Relaxed structures from a DFT study of Zr on In's site in InP (F-43m)

They can include metastable forms and reference structures, such as a clean host or a free molecule. Learned potentials proposed many of the starting structures, and made any amorphous part.

A periodic cell (In127P128Zr, charge +1), relaxed in HSE06:
256
Lattice="-11.8044 11.8044 11.8044 11.8044 -11.8044 11.8044 11.8044 11.8044 -11.8044" pbc="T T T"
In 11.782 8.834 -8.834
In 8.834 11.782 -8.834
P 7.376 7.376 -7.376
P 13.282 7.379 -7.379
P 10.329 10.329 -7.368
P 7.379 13.282 -7.379
In 5.899 5.9 -5.9
In 11.8 5.901 -5.901
In 8.847 8.847 -5.893
In 5.9 11.8 -5.901
P 7.376 4.426 -4.426
P 13.28 4.428 -4.428
P 4.425 7.377 -4.426
P 10.329 7.377 -4.424
P 7.377 10.329 -4.425
P 4.428 13.28 -4.428
In 11.804 2.952 -2.952
In 17.697 2.957 -2.957
In 14.753 5.904 -2.952
In 2.952 11.804 -2.952
In 5.904 14.753 -2.952
In 2.957 17.698 -2.957
In 5.907 2.949 -2.949
In 2.949 5.907 -2.949
In 8.852 5.9 -2.949
In 5.9 8.852 -2.949
In 11.803 8.852 -2.947
In 8.852 11.803 -2.947
P 1.463 1.463 -1.463
P 7.382 1.476 -1.476
P 13.278 1.476 -1.476
P 19.173 1.475 -1.475
P 4.425 4.425 -1.478
P 10.329 4.427 -1.476
P 16.229 4.427 -1.475
P 1.476 7.383 -1.476
P 7.376 7.376 -1.476
P 13.28 7.377 -1.474
P 4.427 10.33 -1.476
P 10.328 10.328 -1.474
P 1.476 13.278 -1.476
P 7.377 13.28 -1.474
P 4.427 16.229 -1.475
P 1.475 19.173 -1.475
Zr 0 0 0.001
In 5.916 0 0
In 11.804 0 0
In 17.692 0 0
In 2.97 2.97 0.022
In 8.857 2.952 0.001
In 14.751 2.952 -0.001
In 0 5.917 0
In 5.903 5.904 0.004
In 11.804 5.902 0
In 2.952 8.858 0.001
In 8.852 8.852 0
In 0 11.804 0
In 5.902 11.804 0
In 2.952 14.751 -0.001
In 0 17.692 0
P 1.463 -1.464 1.464
P 7.382 -1.476 1.476
P 13.278 -1.476 1.476
P 19.172 -1.475 1.475
P -1.464 1.463 1.464
P 4.436 1.475 1.475
P 10.33 1.476 1.476
P 16.226 1.476 1.476
P 1.475 4.436 1.475
P 7.379 4.427 1.475
P 13.279 4.427 1.476
P -1.476 7.383 1.476
P 4.427 7.38 1.475
P 10.328 7.377 1.475
P 1.476 10.33 1.476
P 7.377 10.328 1.475
P -1.477 13.278 1.476
P 4.427 13.279 1.476
P 1.476 16.226 1.476
P -1.476 19.173 1.475
In 5.907 -2.949 2.949
In 17.701 2.949 2.949
In -2.949 5.907 2.949
In 14.756 5.9 2.949
In 11.805 8.852 2.947
In 8.852 11.806 2.947
In 5.9 14.756 2.949
In 2.949 17.701 2.949
In 11.804 -2.952 2.952
In 17.697 -2.957 2.958
In 2.97 0.022 2.97
In 8.857 0.001 2.952
In 14.751 -0.001 2.952
In 0.022 2.97 2.97
In 5.911 2.957 2.957
In 11.804 2.952 2.952
In 2.957 5.911 2.957
In 8.855 5.904 2.952
In 0.001 8.858 2.952
In 5.904 8.855 2.952
In -2.953 11.804 2.952
In 2.952 11.805 2.952
In -0.002 14.751 2.952
In -2.958 17.698 2.958
P 7.376 -4.426 4.426
P 13.28 -4.428 4.428
P 4.425 -1.478 4.425
P 10.329 -1.476 4.427
P 16.229 -1.475 4.428
P 1.475 1.475 4.436
P 7.379 1.475 4.428
P 13.279 1.476 4.427
P -1.478 4.425 4.425
P 4.428 4.428 4.428
P 10.328 4.428 4.428
P 16.232 4.426 4.426
P -4.426 7.376 4.426
P 1.475 7.38 4.428
P 7.378 7.379 4.428
P 13.279 7.377 4.425
P -1.476 10.33 4.427
P 4.428 10.328 4.429
P 10.328 10.328 4.422
P -4.429 13.28 4.429
P 1.476 13.279 4.427
P 7.377 13.28 4.425
P -1.476 16.229 4.428
P 4.425 16.232 4.426
In 5.899 -5.9 5.9
In 11.8 -5.901 5.901
In 14.753 -2.952 5.904
In 2.949 -2.949 5.907
In 8.852 -2.949 5.9
In 0 0 5.917
In 5.903 0.004 5.904
In 11.804 0 5.902
In -2.949 2.949 5.907
In 14.756 2.949 5.9
In 2.957 2.957 5.911
In 8.855 2.952 5.904
In -5.9 5.9 5.9
In 0.004 5.904 5.904
In 5.904 5.905 5.905
In 11.808 5.901 5.901
In -2.949 8.852 5.9
In 2.952 8.855 5.904
In 8.855 8.855 5.897
In -5.901 11.801 5.901
In 0 11.804 5.902
In 5.9 11.808 5.901
In -2.952 14.753 5.904
In 2.949 14.756 5.9
P 7.376 -7.376 7.376
P 13.282 -7.379 7.379
P 4.425 -4.426 7.377
P 10.329 -4.425 7.377
P 1.476 -1.476 7.383
P 7.376 -1.476 7.376
P 13.28 -1.475 7.377
P -1.476 1.476 7.383
P 4.427 1.475 7.38
P 10.328 1.475 7.377
P -4.426 4.426 7.377
P 1.475 4.427 7.38
P 7.378 4.428 7.379
P 13.279 4.425 7.377
P -7.377 7.376 7.376
P -1.476 7.376 7.376
P 4.428 7.379 7.379
P 10.326 7.379 7.379
P -4.425 10.329 7.377
P 1.474 10.328 7.377
P 7.379 10.326 7.379
P -7.38 13.282 7.379
P -1.475 13.28 7.377
P 4.424 13.28 7.377
In 11.782 -8.834 8.834
In 8.847 -5.893 8.847
In -5.894 8.847 8.847
In 11.826 8.834 8.834
In -8.835 11.782 8.834
In 8.834 11.827 8.834
In 5.9 -2.949 8.853
In 11.803 -2.947 8.852
In 2.952 0.001 8.858
In 8.852 0 8.852
In 11.805 2.947 8.852
In 0.001 2.952 8.858
In 5.904 2.952 8.855
In -2.949 5.9 8.852
In 2.952 5.904 8.855
In 8.855 5.897 8.856
In 0 8.852 8.852
In 5.897 8.855 8.856
In -2.947 11.803 8.852
In 2.946 11.806 8.852
P 10.329 -7.369 10.329
P 7.377 -4.425 10.329
P 4.427 -1.476 10.33
P 10.328 -1.474 10.328
P 1.476 1.476 10.33
P 7.377 1.474 10.329
P -1.476 4.427 10.33
P 4.428 4.428 10.328
P 10.328 4.422 10.328
P -4.425 7.377 10.329
P 1.474 7.377 10.329
P 7.379 7.379 10.326
P -7.369 10.329 10.329
P -1.474 10.328 10.328
P 4.421 10.328 10.328
P 10.341 10.341 10.341
In 8.834 -8.834 11.782
In 5.9 -5.901 11.801
In 2.952 -2.952 11.804
In 8.852 -2.947 11.803
In 0 0 11.804
In 5.902 0 11.804
In 8.852 2.947 11.806
In -2.953 2.952 11.804
In 2.952 2.952 11.805
In -5.901 5.901 11.801
In 0 5.902 11.804
In 5.9 5.901 11.808
In -8.834 8.834 11.782
In 8.834 8.834 11.827
In -2.947 8.852 11.803
In 2.946 8.852 11.806
P 7.379 -7.379 13.282
P 4.428 -4.428 13.28
P 1.476 -1.476 13.278
P 7.377 -1.475 13.28
P -1.477 1.476 13.278
P 4.427 1.476 13.279
P -4.429 4.428 13.28
P 1.476 4.427 13.279
P 7.377 4.425 13.28
P -7.379 7.379 13.282
P -1.475 7.377 13.28
P 4.424 7.377 13.28
In 5.904 -2.952 14.753
In 2.952 -0.001 14.751
In 5.9 2.949 14.756
In -0.002 2.952 14.751
In -2.952 5.904 14.753
In 2.949 5.9 14.756
P 4.427 -1.475 16.229
P 1.476 1.476 16.226
P -1.476 4.427 16.229
P 4.425 4.426 16.232
In 2.957 -2.957 17.698
In 0 0 17.692
In 2.949 2.949 17.702
In -2.958 2.957 17.698
P 1.475 -1.475 19.173
P -1.475 1.475 19.173

A periodic cell (In127P128Zr, charge +1), relaxed in DD-r2SCAN (10.3% exact exchange):
256
Lattice="-11.784 11.784 11.784 11.784 -11.784 11.784 11.784 11.784 -11.784" pbc="T T T"
In 11.762 8.818 -8.818
In 8.817 11.763 -8.818
P 7.363 7.364 -7.364
P 13.26 7.366 -7.365
P 10.311 10.311 -7.356
P 7.365 13.26 -7.365
In 5.889 5.89 -5.89
In 11.78 5.89 -5.89
In 8.831 8.832 -5.883
In 5.89 11.78 -5.89
P 7.364 4.418 -4.418
P 13.257 4.421 -4.42
P 4.418 7.364 -4.418
P 10.311 7.364 -4.417
P 7.364 10.311 -4.417
P 4.42 13.258 -4.42
In 17.667 2.952 -2.952
In 2.952 17.667 -2.952
In 5.897 2.944 -2.944
In 11.783 2.947 -2.947
In 2.944 5.898 -2.944
In 8.837 5.89 -2.944
In 14.728 5.894 -2.946
In 5.89 8.837 -2.944
In 11.782 8.837 -2.941
In 2.947 11.784 -2.947
In 8.836 11.783 -2.941
In 5.893 14.728 -2.946
P 1.463 1.463 -1.463
P 7.369 1.474 -1.473
P 13.255 1.474 -1.474
P 19.14 1.473 -1.472
P 4.418 4.418 -1.476
P 10.312 4.419 -1.473
P 16.201 4.42 -1.473
P 1.473 7.37 -1.473
P 7.363 7.363 -1.473
P 13.257 7.365 -1.472
P 4.419 10.312 -1.473
P 10.31 10.31 -1.471
P 1.473 13.256 -1.474
P 7.364 13.257 -1.472
P 4.419 16.201 -1.473
P 1.472 19.14 -1.472
Zr -0.001 0 0
In 5.906 0 0
In 11.783 0 0
In 17.661 0 0
In 8.842 2.947 0.001
In 14.725 2.947 -0.001
In 2.965 2.966 0.021
In -0.001 5.907 0
In 5.893 5.894 0.004
In 11.783 5.892 0
In 2.947 8.843 0.001
In 8.836 8.837 0
In -0.001 11.784 0
In 5.891 11.784 0
In 2.947 14.725 -0.001
In -0.001 17.662 0
P 1.463 -1.463 1.463
P 7.369 -1.474 1.474
P 13.255 -1.474 1.474
P 19.139 -1.473 1.473
P -1.464 1.463 1.463
P 4.427 1.473 1.473
P 10.312 1.474 1.474
P 16.198 1.474 1.474
P 1.472 4.428 1.473
P 7.366 4.42 1.473
P 13.255 4.419 1.473
P -1.474 7.37 1.474
P 4.419 7.367 1.473
P 10.31 7.365 1.472
P 1.473 10.312 1.474
P 7.364 10.311 1.472
P -1.474 13.256 1.474
P 4.419 13.256 1.473
P 1.473 16.198 1.474
P -1.473 19.14 1.473
In 5.897 -2.944 2.944
In 11.783 -2.947 2.947
In 8.842 0.001 2.947
In 14.725 -0.001 2.947
In 11.784 2.947 2.947
In 17.67 2.944 2.944
In -2.945 5.898 2.944
In 8.839 5.894 2.947
In 14.73 5.89 2.944
In 0.001 8.843 2.947
In 5.893 8.84 2.947
In 11.785 8.837 2.942
In -2.948 11.784 2.947
In 2.947 11.784 2.947
In 8.836 11.785 2.942
In -0.002 14.725 2.947
In 5.89 14.731 2.944
In 2.944 17.67 2.944
In 17.667 -2.952 2.952
In 2.965 0.021 2.966
In 0.02 2.966 2.966
In 5.9 2.952 2.952
In 2.952 5.901 2.952
In -2.953 17.667 2.952
P 7.364 -4.418 4.419
P 13.257 -4.421 4.421
P 4.418 -1.476 4.419
P 10.312 -1.473 4.42
P 16.201 -1.473 4.42
P 1.472 1.473 4.428
P 7.366 1.473 4.42
P 13.255 1.473 4.42
P -1.477 4.419 4.419
P 4.42 4.42 4.42
P 10.31 4.421 4.421
P 16.203 4.418 4.419
P -4.419 7.364 4.419
P 1.472 7.367 4.42
P 7.365 7.366 4.42
P 13.256 7.364 4.417
P -1.474 10.312 4.419
P 4.42 10.31 4.421
P 10.31 10.31 4.414
P -4.421 13.258 4.421
P 1.473 13.256 4.419
P 7.364 13.257 4.417
P -1.473 16.201 4.42
P 4.418 16.204 4.419
In 5.889 -5.89 5.89
In 11.78 -5.89 5.89
In 2.944 -2.944 5.898
In 8.837 -2.944 5.89
In 14.728 -2.947 5.894
In -0.001 0 5.907
In 5.893 0.004 5.894
In 11.783 0 5.892
In -2.945 2.944 5.898
In 8.839 2.947 5.894
In 14.73 2.944 5.89
In 2.952 2.952 5.901
In -5.89 5.89 5.89
In 0.003 5.894 5.894
In 5.894 5.894 5.894
In 11.787 5.89 5.89
In -2.945 8.837 5.89
In 2.946 8.84 5.894
In 8.839 8.84 5.886
In -5.891 11.78 5.89
In -0.001 11.784 5.892
In 5.89 11.788 5.89
In -2.947 14.728 5.894
In 2.944 14.731 5.89
P 7.363 -7.364 7.364
P 13.26 -7.365 7.366
P 4.418 -4.418 7.364
P 10.311 -4.417 7.364
P 1.473 -1.474 7.37
P 7.363 -1.474 7.364
P 13.257 -1.472 7.365
P -1.474 1.474 7.37
P 4.419 1.473 7.367
P 10.31 1.472 7.365
P -4.419 4.418 7.364
P 1.472 4.42 7.367
P 7.365 4.42 7.366
P 13.256 4.417 7.364
P -7.364 7.364 7.364
P -1.474 7.363 7.364
P 4.419 7.366 7.366
P 10.307 7.366 7.366
P -4.418 10.311 7.364
P 1.471 10.311 7.365
P 7.365 10.308 7.366
P -7.366 13.26 7.366
P -1.472 13.257 7.365
P 4.416 13.257 7.364
In 11.762 -8.818 8.818
In 8.831 -5.883 8.832
In 5.89 -2.944 8.838
In 11.782 -2.941 8.837
In 2.947 0.001 8.843
In 8.836 0 8.837
In 0.001 2.947 8.843
In 5.893 2.947 8.84
In 11.785 2.941 8.837
In -2.945 5.89 8.838
In 2.946 5.894 8.84
In 8.839 5.886 8.84
In -5.884 8.832 8.832
In 0 8.837 8.837
In 5.886 8.84 8.84
In 11.804 8.818 8.818
In -8.819 11.763 8.818
In -2.942 11.783 8.837
In 2.941 11.785 8.837
In 8.817 11.805 8.818
P 10.311 -7.356 10.312
P 7.364 -4.417 10.311
P 4.419 -1.473 10.312
P 10.31 -1.472 10.31
P 1.473 1.474 10.313
P 7.364 1.472 10.311
P -1.474 4.419 10.312
P 4.42 4.421 10.311
P 10.31 4.414 10.311
P -4.418 7.364 10.311
P 1.471 7.365 10.311
P 7.365 7.366 10.308
P -7.357 10.311 10.312
P -1.472 10.31 10.31
P 4.414 10.31 10.311
P 10.32 10.321 10.321
In 8.817 -8.818 11.763
In 5.89 -5.89 11.78
In 2.947 -2.947 11.784
In 8.836 -2.941 11.783
In -0.001 0 11.784
In 5.891 0 11.784
In -2.948 2.947 11.784
In 2.947 2.947 11.784
In 8.836 2.941 11.785
In -5.891 5.89 11.78
In -0.001 5.892 11.784
In 5.89 5.89 11.788
In -8.819 8.818 11.763
In -2.942 8.837 11.783
In 2.941 8.837 11.785
In 8.818 8.818 11.805
P 7.365 -7.365 13.26
P 4.42 -4.421 13.258
P 1.473 -1.474 13.256
P 7.364 -1.472 13.258
P -1.474 1.474 13.256
P 4.419 1.473 13.256
P -4.421 4.421 13.258
P 1.473 4.419 13.256
P 7.364 4.417 13.257
P -7.366 7.366 13.26
P -1.472 7.365 13.257
P 4.416 7.364 13.257
In 5.893 -2.947 14.728
In 2.947 -0.001 14.726
In -0.002 2.947 14.726
In 5.89 2.944 14.731
In -2.947 5.894 14.728
In 2.944 5.89 14.731
P 4.419 -1.473 16.201
P 1.473 1.474 16.198
P -1.473 4.42 16.201
P 4.418 4.418 16.204
In 2.952 -2.952 17.667
In -0.001 0 17.662
In 2.944 2.944 17.67
In -2.953 2.952 17.667
P 1.472 -1.473 19.14
P -1.473 1.473 19.14

A periodic cell (In127P128Zr, charge +1), relaxed in r2SCAN:
256
Lattice="-11.8135 11.8135 11.8135 11.8135 -11.8135 11.8135 11.8135 11.8135 -11.8135" pbc="T T T"
In 11.793 8.841 -8.841
In 8.841 11.793 -8.841
P 7.382 7.382 -7.382
P 13.293 7.384 -7.384
P 10.337 10.337 -7.374
P 7.383 13.293 -7.384
In 5.904 5.905 -5.905
In 11.809 5.905 -5.905
In 8.854 8.854 -5.898
In 5.905 11.809 -5.905
P 7.382 4.429 -4.429
P 13.29 4.432 -4.432
P 4.429 7.383 -4.429
P 10.336 7.383 -4.428
P 7.382 10.337 -4.428
P 4.431 13.291 -4.432
In 5.912 2.951 -2.951
In 11.813 2.955 -2.955
In 17.711 2.959 -2.959
In 2.951 5.912 -2.951
In 8.859 5.905 -2.951
In 14.764 5.909 -2.954
In 5.904 8.859 -2.951
In 2.954 11.813 -2.955
In 5.908 14.765 -2.954
In 2.959 17.712 -2.959
In 11.812 8.859 -2.949
In 8.858 11.812 -2.949
P 1.464 1.465 -1.465
P 7.388 1.477 -1.477
P 13.288 1.477 -1.477
P 19.188 1.476 -1.476
P 4.429 4.43 -1.48
P 10.337 4.431 -1.477
P 16.241 4.431 -1.476
P 1.477 7.388 -1.477
P 7.381 7.382 -1.477
P 13.29 7.383 -1.476
P 4.43 10.338 -1.477
P 10.335 10.336 -1.475
P 1.477 13.289 -1.477
P 7.382 13.291 -1.476
P 4.43 16.242 -1.476
P 1.476 19.188 -1.476
Zr -0.001 0 0
In 5.921 0 0
In 11.813 0 0
In 17.705 0 0
In 2.972 2.972 0.02
In 8.864 2.955 0.001
In 14.762 2.955 -0.001
In -0.001 5.921 0
In 5.908 5.908 0.004
In 11.813 5.907 0
In 2.954 8.865 0.001
In 8.858 8.859 0
In -0.001 11.814 0
In 5.906 11.814 0
In 2.954 14.762 -0.001
In -0.001 17.706 0
P 1.464 -1.465 1.465
P 7.388 -1.477 1.477
P 13.288 -1.477 1.478
P 19.188 -1.476 1.476
P -1.465 1.465 1.465
P 4.438 1.476 1.476
P 10.338 1.477 1.478
P 16.238 1.477 1.477
P 1.476 4.439 1.476
P 7.385 4.431 1.477
P 13.289 4.43 1.477
P -1.478 7.388 1.477
P 4.43 7.385 1.477
P 10.336 7.383 1.476
P 1.477 10.338 1.478
P 7.382 10.336 1.476
P -1.478 13.289 1.478
P 4.43 13.289 1.477
P 1.477 16.239 1.477
P -1.477 19.188 1.476
In 11.814 8.859 2.949
In 8.858 11.815 2.949
In 5.912 -2.951 2.952
In 11.813 -2.955 2.955
In 17.711 -2.959 2.959
In 2.972 0.021 2.972
In 8.864 0.001 2.955
In 14.762 -0.001 2.955
In 0.02 2.972 2.972
In 5.915 2.959 2.959
In 11.813 2.955 2.955
In 17.714 2.951 2.951
In -2.952 5.912 2.951
In 2.959 5.915 2.959
In 8.862 5.909 2.954
In 14.767 5.905 2.952
In 0.001 8.865 2.955
In 5.908 8.862 2.954
In -2.955 11.813 2.955
In 2.954 11.814 2.955
In -0.002 14.762 2.955
In 5.904 14.768 2.952
In -2.96 17.712 2.959
In 2.951 17.715 2.952
P 7.382 -4.429 4.43
P 13.29 -4.432 4.432
P 4.429 -1.48 4.43
P 10.337 -1.477 4.431
P 16.241 -1.476 4.431
P 1.476 1.476 4.439
P 7.385 1.477 4.431
P 13.289 1.477 4.431
P -1.48 4.429 4.43
P 4.431 4.431 4.431
P 10.336 4.432 4.432
P 16.244 4.429 4.43
P -4.43 7.383 4.43
P 1.476 7.385 4.431
P 7.384 7.384 4.431
P 13.289 7.383 4.428
P -1.478 10.338 4.431
P 4.431 10.336 4.432
P 10.336 10.336 4.425
P -4.432 13.291 4.432
P 1.477 13.289 4.431
P 7.382 13.29 4.428
P -1.477 16.242 4.431
P 4.429 16.244 4.43
In 5.904 -5.905 5.905
In 11.809 -5.905 5.905
In 2.951 -2.951 5.912
In 8.859 -2.951 5.905
In 14.764 -2.954 5.909
In -0.001 0 5.921
In 5.908 0.004 5.909
In 11.813 0 5.907
In -2.952 2.951 5.912
In 2.959 2.959 5.915
In 8.862 2.954 5.909
In 14.767 2.951 5.905
In -5.905 5.905 5.905
In 0.004 5.908 5.909
In 5.908 5.909 5.909
In 11.817 5.905 5.905
In -2.952 8.859 5.905
In 2.954 8.862 5.909
In 8.862 8.862 5.901
In -5.906 11.809 5.905
In -0.001 11.814 5.907
In 5.904 11.818 5.905
In -2.955 14.765 5.909
In 2.951 14.768 5.905
P 7.382 -7.382 7.382
P 13.293 -7.384 7.384
P 4.429 -4.429 7.383
P 10.336 -4.428 7.383
P 1.477 -1.477 7.389
P 7.381 -1.477 7.382
P 13.29 -1.476 7.383
P -1.478 1.477 7.389
P 4.43 1.477 7.386
P 10.336 1.476 7.383
P -4.43 4.429 7.383
P 1.476 4.431 7.386
P 7.384 4.431 7.384
P 13.289 4.428 7.383
P -7.383 7.382 7.382
P -1.478 7.382 7.382
P 4.43 7.384 7.384
P 10.333 7.384 7.384
P -4.429 10.337 7.383
P 1.475 10.336 7.383
P 7.383 10.334 7.384
P -7.385 13.293 7.384
P -1.476 13.291 7.383
P 4.427 13.29 7.383
In 11.793 -8.841 8.841
In 11.833 8.841 8.841
In -8.842 11.793 8.841
In 8.841 11.834 8.841
In 8.854 -5.898 8.854
In 5.904 -2.951 8.86
In 11.812 -2.949 8.859
In 2.954 0.001 8.865
In 8.858 0 8.859
In 11.814 2.949 8.859
In 0.001 2.955 8.865
In 5.908 2.954 8.862
In -2.952 5.905 8.86
In 2.954 5.909 8.862
In 8.862 5.901 8.862
In -5.899 8.854 8.854
In 0 8.859 8.859
In 5.901 8.862 8.862
In -2.949 11.812 8.859
In 2.948 11.815 8.859
P 10.337 -7.375 10.337
P 7.382 -4.428 10.337
P 4.43 -1.477 10.338
P 10.335 -1.475 10.336
P 1.477 1.477 10.338
P 7.382 1.476 10.337
P -1.478 4.43 10.338
P 4.431 4.432 10.336
P 10.336 4.425 10.336
P -4.429 7.383 10.337
P 1.475 7.383 10.337
P 7.384 7.384 10.334
P -7.375 10.337 10.337
P -1.476 10.336 10.336
P 4.425 10.336 10.336
P 10.348 10.349 10.349
In 8.841 -8.841 11.793
In 5.905 -5.905 11.809
In 2.954 -2.955 11.813
In 8.858 -2.949 11.812
In -0.001 0 11.814
In 5.906 0 11.814
In 8.858 2.949 11.815
In -2.955 2.955 11.813
In 2.954 2.955 11.814
In -5.906 5.905 11.81
In -0.001 5.907 11.814
In 5.905 5.905 11.818
In -8.842 8.841 11.793
In 8.841 8.841 11.834
In -2.949 8.859 11.812
In 2.948 8.859 11.815
P 7.384 -7.384 13.293
P 4.431 -4.432 13.291
P 1.477 -1.477 13.289
P 7.382 -1.476 13.291
P -1.478 1.477 13.289
P 4.43 1.477 13.289
P -4.432 4.432 13.291
P 1.477 4.43 13.289
P 7.382 4.428 13.29
P -7.385 7.384 13.293
P -1.476 7.383 13.291
P 4.427 7.383 13.29
In 5.908 -2.954 14.765
In 2.954 -0.001 14.762
In -0.002 2.955 14.763
In 5.904 2.951 14.768
In -2.955 5.909 14.765
In 2.951 5.905 14.768
P 4.43 -1.477 16.242
P 1.477 1.477 16.239
P -1.477 4.431 16.242
P 4.429 4.429 16.245
In 2.959 -2.959 17.712
In -0.001 0 17.706
In -2.96 2.959 17.712
In 2.951 2.951 17.715
P 1.476 -1.476 19.188
P -1.477 1.476 19.188
